Calculations on the aqueous conversion of [Ga(SO3)(H2O)5]⁺ (octahedral, singlet, ligand bound by 1 O) to [Ga(SO3)(H2O)4]⁺ (octahedral, singlet, ligand bound by 2 O) (balanced by liquid water; ligand, in any protonation state: sulfite) with LC-ωPBE-D3(BJ)/SMD//B3LYP-D4 with no outer waters (remark: not checked against measurements) yield a ΔG° at 25 °C of 4.2 kJ mol⁻¹.
With ωB97M-V/SMD//B3LYP-D4 with no outer waters, we obtain for the aqueous conversion of [Sn(OH)2(H2O)4]²⁺ (octahedral, singlet) to [Sn(OH)2(H2O)5]²⁺ (pentagonal bipyramidal, singlet) (water in the balanced reaction taken as liquid) (remark: not checked against measurements) a ΔG° at 25 °C of 10.8 kJ mol⁻¹.
With r2SCAN-D4/SMD//B3LYP-D4 with no outer waters, we obtain for the aqueous conversion of [FeCl3(H2O)2]⁻ (trigonal bipyramidal, quintet) to [FeCl3(H2O)3]⁻ (octahedral, quintet) (water in the balanced reaction taken as liquid) (remark: not checked against measurements) a ΔG° at 25 °C of 21.2 kJ mol⁻¹.
With ωB97M-V/SMD//B3LYP-D4 with no outer waters, we obtain for the aqueous conversion of [RuF3(H2O)3]⁺ (octahedral, triplet) to [RuF3(H2O)4]⁺ (capped octahedral, singlet) (water in the balanced reaction taken as liquid) (remark: not checked against measurements) a ΔG° at 25 °C of 84.4 kJ mol⁻¹.
With r2SCAN-D4/SMD//B3LYP-D4 with no outer waters, we obtain for the aqueous conversion of [Zr(H3SiO4)(OH)3(H2O)2] (distorted octahedral, singlet, ligand bound by 1 O, protonated at O ×3) to [Zr(H3SiO4)(OH)3(H2O)] (trigonal bipyramidal, singlet, ligand bound by 1 O, protonated at O ×3) (balanced by liquid water; ligand, in any protonation state: silicate) (remark: not checked against measurements) a ΔG° at 25 °C of 11.8 kJ mol⁻¹.
With ωB97M-V/SMD//B3LYP-D4 with 12 explicit outer waters and a learned potential's vibrations, we obtain for the aqueous conversion of [RuF(OH)2(H2O)3]⁺ (octahedral, triplet) to [RuF(OH)2(H2O)3]⁺ (octahedral, singlet) (remark: not checked against measurements; unsure by about 10 kJ/mol) a ΔG° at 25 °C of 23.0 kJ mol⁻¹.
With LC-ωPBE-D3(BJ)/SMD//B3LYP-D4 with no outer waters, we obtain for the aqueous conversion of [Ca(C6H5O7)(H2O)5]⁻ (dodecahedral, singlet, ligand bound by 1 alcohol OH and 2 carboxyl O, protonated at coordinated alcohol O) to [Ca(C6H5O7)(H2O)3]⁻ (octahedral, singlet, ligand bound by 1 alcohol OH and 2 carboxyl O, protonated at coordinated alcohol O) (balanced by liquid water; ligand, in any protonation state: citrate) (remark: not checked against measurements) a ΔG° at 25 °C of -9.2 kJ mol⁻¹.
Calculations on the aqueous conversion of [Sn(C2H4NO2)(H2O)2]⁺ (distorted seesaw, singlet, ligand bound by 1 amine N and 1 carboxyl O) to [Sn(C2H5NO2)(OH)(H2O)]⁺ (trigonal pyramidal, singlet, ligand bound by 1 carboxyl O, protonated at amine N) (balanced by liquid water; ligand, in any protonation state: glycinate) with r2SCAN-D4/SMD//B3LYP-D4 with no outer waters (remark: not checked against measurements) yield a ΔG° at 25 °C of -6.0 kJ mol⁻¹.
Calculations on the conversion of singlet octahedral [VCl<sub>5</sub>(H<sub>2</sub>O)] to singlet trigonal bipyramidal [VCl<sub>5</sub>] in aqueous solution (water in the balanced reaction taken as liquid) with ωB97M-V/SMD//B3LYP-D4 with no outer waters (remark: not checked against measurements) yield a ΔG° at 25 °C of 14.8 kJ mol⁻¹.
With r2SCAN-D4/SMD//B3LYP-D4 with no outer waters, we obtain for the aqueous conversion of [MoO2(OH)(H2O)3]⁺ (distorted octahedral, singlet) to [MoO2(OH)(H2O)2]⁺ (trigonal bipyramidal, singlet) (water in the balanced reaction taken as liquid) (remark: not checked against measurements) a ΔG° at 25 °C of 23.8 kJ mol⁻¹.
With LC-ωPBE-D3(BJ)/SMD//B3LYP-D4 with no outer waters, we obtain for the aqueous conversion of [W(OH)4(H2O)2] (distorted octahedral, triplet) to [WO(OH)2(H2O)3] (octahedral, singlet) (water in the balanced reaction taken as liquid) (remark: not checked against measurements) a ΔG° at 25 °C of 61.4 kJ mol⁻¹.
With LC-ωPBE-D3(BJ)/SMD//B3LYP-D4 with no outer waters, we obtain for the aqueous conversion of [CeF3(H2O)3] (distorted octahedral, doublet) to [CeF3(H2O)4] (pentagonal bipyramidal, doublet) (water in the balanced reaction taken as liquid) (remark: not checked against measurements) a ΔG° at 25 °C of 10.4 kJ mol⁻¹.
With LC-ωPBE-D3(BJ)/SMD//B3LYP-D4 with no outer waters, we obtain for the aqueous conversion of [Zn(SO4)(OH)(H2O)4]⁻ (octahedral, singlet, ligand bound by 1 sulfuryl O) to [Zn(SO4)(OH)(H2O)3]⁻ (trigonal bipyramidal, singlet, ligand bound by 1 sulfuryl O) (balanced by liquid water; ligand, in any protonation state: sulfate) (remark: not checked against measurements) a ΔG° at 25 °C of -16.2 kJ mol⁻¹.
With PBE0-D3(BJ)/SMD//B3LYP-D4 with no outer waters, we obtain for the aqueous conversion of [Fe(C2H6NO)(H2O)4]²⁺ (octahedral, sextet, ligand bound by 1 alcohol O and 1 amine N) to [Fe(C2H7NO)(OH)(H2O)3]²⁺ (octahedral, sextet, ligand bound by 1 alcohol OH and 1 amine N, protonated at coordinated alcohol O) (balanced by liquid water; ligand, in any protonation state: ethanolamine) (remark: not checked against measurements) a ΔG° at 25 °C of 3.5 kJ mol⁻¹.
Calculations on the aqueous conversion of [Co(C2H2O2S)(H2O)4] (octahedral, quartet, ligand bound by 1 carboxyl O and 1 thiol S) to [Co(C2H2O2S)(H2O)5] (octahedral, quartet, ligand bound by 1 thiol S) (balanced by liquid water; ligand, in any protonation state: thioglycolate) with LC-ωPBE-D3(BJ)/SMD//B3LYP-D4 with no outer waters (remark: not checked against measurements) yield a ΔG° at 25 °C of 37.3 kJ mol⁻¹.
With LC-ωPBE-D3(BJ)/SMD//B3LYP-D4 with no outer waters, we obtain for the aqueous conversion of [Fe(C6H5O7)(H2O)3] (octahedral, sextet, ligand bound by 1 alcohol O and 2 carboxyl O, protonated at carboxyl O) to [Fe(C6H6O7)(OH)(H2O)2] (octahedral, sextet, ligand bound by 1 alcohol OH and 2 carboxyl O, protonated at carboxyl O and coordinated alcohol O) (balanced by liquid water; ligand, in any protonation state: citrate) (remark: not checked against measurements) a ΔG° at 25 °C of 16.4 kJ mol⁻¹.